According to r2SCAN meta-GGA, amorphous In-Ga oxide (In:Ga = 1:5) (defect-free) (remark: such values missed their lab check; a learned potential made the glass) has an ensemble average of the mean ¹⁷O C_Q magnitude over 8 quenched structures of 4.92 MHz, a mean ¹⁷O QCC magnitude (C_Q, lowest of 8 quenched configurations) of 4.78 MHz, an average magnitude of the ¹⁷O quadrupole coupling constant C_Q, highest of 8 melt-quenched structures of 5.23 MHz, a 1σ of the mean absolute ¹⁷O C_Q over 8 quenched samples of 0.18 MHz, a mean size of the quadrupole coupling C_Q of ⁷¹Ga, mean over 8 quenched samples of 16.9 MHz and a mean size of the quadrupole coupling C_Q of ⁷¹Ga, lowest of 8 quenched samples of 15.8 MHz.